1. CoCuFeGeSn [Pmma, #51]: vdW-DF2 average DOS within approximately ±0.4 eV of the Fermi level 0.832 states/eV per atom, near-E<sub>F</sub> spin polarization -15.02 %, largest atomic spin magnetic moment 1.688 Bohr magnetons
2. Ga<sub>2</sub>In<sub>5</sub>Sn<sub>4</sub> [C2/m, #12]: WC average DOS within approximately ±0.4 eV of the Fermi level 0.456 states/eV per atom
3. Bi<sub>5</sub>InLa<sub>2</sub> [Cmmm, #65], Pb-on-In substitution, substitution level 1/4: PBEsol average DOS within approximately ±0.4 eV of the Fermi level 0.576 states/eV per atom
4. LaPdCd [P31m], neutral Pd interstitial, 27-atom cell: r²SCAN average DOS within approximately ±0.4 eV of the Fermi level 0.634 states/eV per atom
5. Au<sub>10</sub>CuPd [C2/m, #12]: PBEsol average DOS within approximately ±0.4 eV of the Fermi level 0.323 states/eV per atom, mixing energy relative to PdAu<sub>5</sub> and CuAu<sub>5</sub> in the Cmmm structure 6.024 meV/atom
6. Al<sub>5</sub>Cr [C2/c, #15], Pb-on-Al substitution (next to 9 Al and 3 Cr), substitution level 1/30: PBEsol average DOS within approximately ±0.4 eV of the Fermi level 0.411 states/eV per atom, net spin magnetisation per cell 0.025 Bohr magnetons
7. Sc2PAs [P4/mmm], neutral As-on-P antisite, 32-atom cell: r2SCAN+SOC average DOS within approximately ±0.4 eV of the Fermi level 0.108 states/eV per atom
8. In4AsSb3 [P-1], neutral In-on-Sb antisite (site 2 of 2), 32-atom cell: SCAN+rVV10 average DOS within approximately ±0.4 eV of the Fermi level 0.475 states/eV per atom